zinc-blende GaSb in F-43m, interstitial H next to interstitial H, charge 0, C1 but nearly Cs symmetry by HSE06 at r2SCAN's lattice => hydrogen–hydrogen bond distance in the defect centre (cell of 64 sites, Brillouin zone sampled at one point) 0.756 Å
ZnSe, pair made of an interstitial hydrogen atom and an interstitial hydrogen atom, charge state 0, D2d symmetry by DFT-r2SCAN => hydrogen–hydrogen bond distance in the defect centre (cell of 64 sites, Brillouin zone sampled at one point) 0.744 Å, total spin magnetic moment 0 Bohr magnetons